Simulation summary

An O atom (bonded to 2 In and 1 Ga; 3.58 Å from the defect) at an O vacancy holding one H (charge -1; as H on metal; the missing O was bonded to 2 Ga and 1 Zn; nearest metals In at 2.0 Å, In at 2.1 Å, In at 2.4 Å, Ga at 2.8 Å and Ga at 3.5 Å) in amorphous InGaZnO4 (a-InGaZnO4) was studied in r2SCAN meta-GGA (remark: such values missed their lab check; a learned potential made the glass; it may ionize in a larger cell; metals trap two of the electrons, and in HSE06 such forms are almost never as stable as charge +1), where its ¹⁷O quadrupolar coupling constant C_Q equals 4.32 MHz and its quadrupolar asymmetry parameter ηQ equals 0.33.
An O atom (bonded to 2 In and 2 Ga; 3.85 Å from the defect) at interstitial H (charge -1; as H on metal; nearest metals In at 1.8 Å, In at 2.2 Å, Ga at 2.3 Å, In at 2.6 Å and Ga at 3.5 Å) in amorphous In-Ga-O with In:Ga = 2:1 was studied in LAK on r2SCAN geometries (remark: such values missed their lab check; a learned potential made the glass; usually not the lowest form at this charge), where its ¹⁷O quadrupolar coupling constant C_Q equals -3.10 MHz.